With B3LYP-D4/C-PCM, we obtain for the second transition state in the aqueous cleavage of the In-N bond of In(OH)F(H2O)-NHIn(OH)2(H2O) (a cluster model of InN) by H2O2 (keeping its O-O bond) (3 further explicit waters, etchant at 1 mol/L, a path on which the metal first binds the new group; at this point: In-N breaks and H transfer) an In-N bond distance (bond to the leaving group) of 2.995 Å and an abs(ν_imag) of 146 cm^-1.